1. TiMoPt3Co3 in P-4m2, on the lattice of TiMoRu3Co3: PBEsol net magnetic moment μ 0.12 μB/atom
2. monoclinic NiSO3F in P2_1/c: r2SCAN net magnetic moment μ 0.00 μB/atom